Simulation summary

Crystal	Symmetry	System	Method	Remark	Result
α-cristobalite SiO2(101) surface with 4.9 single silanol groups per nm²	-	N atom (in C10H24N3W; bonded to C and W; one of 2 alike) of the adsorbed product of the step O-H* + W(NtBu)2(NMe2)2 → O-W(NtBu)2(NMe2)* + HNMe2, areal coverage of 0.61 per square nanometer	r²SCAN on r²SCAN+rVV10 geometries	the product may have lower forms	N Bader charge (ground state) -1.23 e; atoms-in-molecules (AIM) charge on N with the core vacancy present and its charge counted -1.11 e; Bader electron gain ΔN of the adsorbate in response to core ionization (overestimates the transferred charge) 0.15
β-Si3N4	P63/m	H interstitial adjacent to a P-on-Si substitution, defect charge of -2	DFT (r2SCAN)	-	q_Bader(N) for one atom 3.7 Å from the defect center -2.31 e; q_Bader(N) for one atom 4.0 Å from the defect center -2.31 e